Computed values

Within v2-sregTM, FePd2Ag (P4/mmm) is found to have an electronic DOS in a window of about ±0.4 eV centered on the Fermi energy of 0.642 states/eV per atom, a spin polarization ratio near the Fermi energy of -54.41 % and a maximum local spin moment of 3.073 μ_B.
TaTiW2 (Pmmm) (3 + 3 superlattice) was studied in DFT (PBEsol), where its electronic DOS in a window of about ±0.4 eV centered on the Fermi energy equals 1.127 states/eV per atom.
Within BEEF-vdW, HfZrSe2Te2 (P-3m1) (superlattice with 2/2 periodicity) is found to have an electronic DOS in a window of about ±0.4 eV centered on the Fermi energy of 0.247 states/eV per atom.
YInN (P3m1) (superlattice with 2/2 periodicity) was studied in DFT (PBEsol), where its electronic DOS in a window of about ±0.4 eV centered on the Fermi energy equals 0.403 states/eV per atom.